Ge-Ge bond cleavage by H$_{3}$PO$_{4}$ in the germanium cluster model Ge(GeH$_{3}$)(OH)$_{2}$-GeH$_{3}$ in water, with 3 extra explicit water molecules and 1 M etchant, via an associative route by B3LYP-D4/C-PCM (remark: this method missed its lab check; ωB97M-V's barriers for Ge and SiGe are far above those from measured etch rates) → Gibbs free energy increase at 25 °C between the two points that define the ωB97M-V barrier 143.9 kJ/mol
aq. H$_{2}$O$_{2}$ oxidation of SiF$_{3}$-SnH$_{3}$ (Si-Sn bond, SiGeSn cluster model), 3 additional explicit water molecules, 1 M etchant, stepwise oxidation by B3LYP-D4/C-PCM (remark: this method missed its lab check) → Gibbs free energy increase at 25 °C between the two points that define the ωB97M-V barrier 68.6 kJ/mol
In-As bond breaking by OH⁻(aq) in InAs modeled as an InCl$_{2}$(H$_{2}$O)-AsH$_{2}$ cluster, 3 additional explicit water molecules, 1 M etchant, hydrolysis by B3LYP-D4/C-PCM (remark: this method missed its lab check; the metal has fewer neighbors than in many solids, so may react far more easily than its film; the metal may hold too few waters; ωB97M-V's barriers on metals are below measured ones) → Gibbs free energy increase at 25 °C between the two points that define the ωB97M-V barrier 117.0 kJ/mol
Ga-P bond breaking by OH⁻(aq) in GaP modeled as a GaCl$_{2}$(H$_{2}$O)-PH$_{2}$ cluster, 3 additional explicit water molecules, 1 M etchant, hydrolysis by B3LYP-D4/C-PCM (remark: this method missed its lab check; the metal has fewer neighbors than in many solids, so may react far more easily than its film; the metal may hold too few waters; ωB97M-V's barriers on metals are below measured ones) → Gibbs free energy increase at 25 °C between the two points that define the ωB97M-V barrier 118.7 kJ/mol